Within HISS, interstitial O near the interface of SiO2 on Si(111) (0.7 Å into the Si from interface 2, bonded to 2 Si at charge 0, bonded to 2 Si at charge -2) (remark: one site in one model; shallow levels aren't counted; the defect moves or rebonds away from this site) is found to have a stable charge across the gap of Si of 0.00 e.